Computed values

Crystal & Symmetry & Functional & Remark & Incompressibility [GPa] \\
\hline
K₃Lu₃SeS₅ & P31m, #157 & PET-MAD-S 1.6 (machine-learned potential) & - & 46 \\
Hf₂NbS₃Te₃ & P3m1, #156 & r2SCAN+rVV10 & - & 33 \\
HgZn₃Te₃S & Cm, #8 & DFT (PBEsol) & - & 51 \\
CaCd₂ZnS₄ & R3m, #160 & PET-MAD-S 1.6 (machine-learned potential) & doubtful: the cell is unstable against strain in DFT & 56 \\
TeSeO₄ & C222₁, #20 & DFT (PBEsol) & - & 35 \\
NaLiZnSiSe₄ & Pc, #7 & DFT (PBEsol) & - & 34 \\
nickel arsenic sulfide & Pmn2₁, #31 & DFT (PBEsol) & - & 130 \\
ordered Sn₀.₁Si₀.₉ & I-4, #82 & GFN1-xTB (tight binding) & - & 86 \\
Hf₄N & Pm-3m, #221 & DFT (PBEsol) & - & 160 \\
HfTiAu & P4/nmm & DFT (PBEsol) & - & 147 \\
Au₃In₂GaO₆ & C2/m, #12 & SevenNet-l3i5 (machine-learned potential) & - & 129 \\
KMgAgTe₂ & I-4m2, #119 & DFT (PBEsol) & - & 24 \\